Calculations on a top Hf atom (originally bonded to 6 F) carrying 4 CF3COO (the surface has 4 F fewer) on HfF4(100) (surface unit cell of 1.52 nm²) with r2SCAN+rVV10 (remark: a state may be metastable) yield a Bader charge of the Hf atom of 2.94 e, a summed ligand Bader charge of -2.81 e, an outward movement of the Hf atom of 0.13 Å, a smallest bond length linking the hafnium atom to the surface of 2.03 Å and a number of bonds still linking the Hf atom to the surface of 5.